HSE03 gives tetragonal Hf3Si2 (P4/mbm) (under biaxial strain of -3% in the (110) plane) a computed bandgap energy of 0.00 eV.

DFT (r2SCAN) predicts that cubic YIn3N4 (P-43m) has a max. Γ phonon freq. (computed cell) of 599.9 1/cm.